{"compound": "Ag1 La2 Mg4 Ni1", "space_group": "#38", "method": "DFT (r2SCAN)", "shear modulus [GPa]": 25.0, "Young's modulus [GPa]": 64.3, "Poisson ratio": 0.28, "density [g/cm³]": 4.70, "hydrostatic bulk modulus [GPa]": 49.5, "universal anisotropy index": 1.1}
{"compound": "B3 Pd1 W3", "space_group": "#63", "method": "DFT (r2SCAN)", "shear modulus [GPa]": 171, "Young's modulus [GPa]": 436, "Poisson ratio": 0.27, "density [g/cm³]": 14.8, "hydrostatic bulk modulus [GPa]": 322, "universal anisotropy index": 0.40}
{"compound": "Hf1 Ir1 Mn1 Ti1", "space_group": "#216", "method": "DFT (r2SCAN)", "shear modulus [GPa]": 101, "Young's modulus [GPa]": 261, "Poisson ratio": 0.29, "density [g/cm³]": 12.9, "hydrostatic bulk modulus [GPa]": 211, "universal anisotropy index": 0.32}
{"compound": "Co1 Mn2", "space_group": "#139", "method": "DFT (r2SCAN)", "shear modulus [GPa]": 92.7, "Young's modulus [GPa]": 222, "Poisson ratio": 0.20, "density [g/cm³]": 7.45, "hydrostatic bulk modulus [GPa]": 122, "universal anisotropy index": 0.56}
{"compound": "Ni6InAl", "space_group": "P4/mmm", "method": "DFT (r2SCAN)", "shear modulus [GPa]": 83.6, "Young's modulus [GPa]": 218, "Poisson ratio": 0.30, "density [g/cm³]": 8.69, "hydrostatic bulk modulus [GPa]": 186, "universal anisotropy index": 1.3}
{"compound": "La5 Mg1 Zn6", "space_group": "#71", "method": "DFT (r2SCAN)", "shear modulus [GPa]": 21.9, "Young's modulus [GPa]": 56.5, "Poisson ratio": 0.29, "density [g/cm³]": 6.16, "hydrostatic bulk modulus [GPa]": 44.5, "universal anisotropy index": 0.77}
{"compound": "Bi2 Hf6 Pt1", "space_group": "#189", "method": "DFT (r2SCAN)", "shear modulus [GPa]": 62.0, "Young's modulus [GPa]": 160, "Poisson ratio": 0.29, "density [g/cm³]": 14.2, "hydrostatic bulk modulus [GPa]": 126, "universal anisotropy index": 0.19}
{"compound": "Ag4 Ca1 La1 Si4", "space_group": "#123", "method": "DFT (r2SCAN)", "shear modulus [GPa]": 51.8, "Young's modulus [GPa]": 131, "Poisson ratio": 0.26, "density [g/cm³]": 6.18, "hydrostatic bulk modulus [GPa]": 91.0, "universal anisotropy index": 0.14}
{"compound": "Co1 Ru1 Sb4", "space_group": "#10", "method": "DFT (r2SCAN)", "shear modulus [GPa]": 81.7, "Young's modulus [GPa]": 198, "Poisson ratio": 0.21, "density [g/cm³]": 8.62, "hydrostatic bulk modulus [GPa]": 112, "universal anisotropy index": 0.58}
{"compound": "Bi8 Ca3 Pd4", "space_group": "#55", "method": "r²SCAN+rVV10", "shear modulus [GPa]": 22.9, "Young's modulus [GPa]": 60.8, "Poisson ratio": 0.33, "density [g/cm³]": 9.55, "hydrostatic bulk modulus [GPa]": 57.7, "universal anisotropy index": 0.23}
{"compound": "Cu1 In1 P2 Se6", "space_group": "#163", "method": "r²SCAN+rVV10", "shear modulus [GPa]": 13.7, "Young's modulus [GPa]": 35.9, "Poisson ratio": 0.31, "density [g/cm³]": 5.07, "hydrostatic bulk modulus [GPa]": 25.5, "universal anisotropy index": 2.2}
{"compound": "Mg4SnGe", "space_group": "P4/mmm", "method": "DFT (r2SCAN)", "shear modulus [GPa]": 41.8, "Young's modulus [GPa]": 98.1, "Poisson ratio": 0.17, "density [g/cm³]": 3.38, "hydrostatic bulk modulus [GPa]": 50.2, "universal anisotropy index": 0.00}
{"compound": "B2 ScZn", "space_group": "Pm-3m", "method": "DFT (r2SCAN)", "shear modulus [GPa]": 50.5, "Young's modulus [GPa]": 126, "Poisson ratio": 0.25, "density [g/cm³]": 4.96, "hydrostatic bulk modulus [GPa]": 82.6, "universal anisotropy index": 1.3}
{"compound": "Cd5 S1 Se4", "space_group": "#156", "method": "r²SCAN+rVV10", "shear modulus [GPa]": 14.3, "Young's modulus [GPa]": 39.5, "Poisson ratio": 0.38, "density [g/cm³]": 5.45, "hydrostatic bulk modulus [GPa]": 55.4, "universal anisotropy index": 0.23}
{"compound": "ZrNiRuAl", "space_group": "F-43m", "method": "DFT (r2SCAN)", "shear modulus [GPa]": 63.7, "Young's modulus [GPa]": 171, "Poisson ratio": 0.34, "density [g/cm³]": 7.77, "hydrostatic bulk modulus [GPa]": 177, "universal anisotropy index": 0.78}
{"compound": "Mo1 Na1 O7 P2", "space_group": "#14", "method": "r²SCAN+U", "shear modulus [GPa]": 41.0, "Young's modulus [GPa]": 102, "Poisson ratio": 0.25, "density [g/cm³]": 3.53, "hydrostatic bulk modulus [GPa]": 66.5, "universal anisotropy index": 1.3}